DFT results

K2Ag(HF2)I2 [C2221], (110) surface
functional: r²SCAN+rVV10
E$_{surf}$: 0.24 J m⁻²

Ta3VN4 [P-6m2], (20-23) surface
functional: r2SCAN
E$_{surf}$: 3.04 J m⁻²

RbMgBi(001) surface [P4/nmm, no. 129]
functional: r²SCAN+rVV10
E$_{surf}$: 0.18 J m⁻²

Ti3C [P-3m1], (0001) surface
functional: PBEsol
E$_{surf}$: 1.95 J m⁻²

Zr$_{2}$Ta$_{2}$C$_{3}$(31$\bar{1}$) surface [C2/m, no. 12]
functional: r2SCAN
E$_{surf}$: 2.07 J m⁻²

CuTi$_{5}$TaO$_{13}$(110) surface [Cm, no. 8]
functional: r2SCAN
E$_{surf}$: 0.74 J m⁻²

Pd4Sb [P-1], (113) surface
functional: r2SCAN
E$_{surf}$: 1.18 J m⁻²

LuAg$_{3}$Sb$_{2}$S$_{6}$(11$\bar{2}$6) surface [R$\bar{3}$, no. 148]
functional: r²SCAN+rVV10
remark: perhaps lowered by a distortion
E$_{surf}$: 0.45 J m⁻²

Zr$_{2}$Co$_{5}$AlB$_{2}$(201) surface [P4/mbm, no. 127]
functional: r2SCAN
E$_{surf}$: 2.54 J m⁻²

WO2 [P63/mmc], (0001) surface
functional: r²SCAN+rVV10
E$_{surf}$: 0.21 J m⁻²

Hf$_{3}$TaRu$_{4}$(100) surface [Im$\bar{3}$m, no. 229]
functional: r2SCAN
E$_{surf}$: 2.63 J m⁻²

Y$_{2}$MgGeO$_{6}$(11$\bar{2}$) surface [P2$_{1}$/c, no. 14]
functional: r2SCAN
E$_{surf}$: 1.46 J m⁻²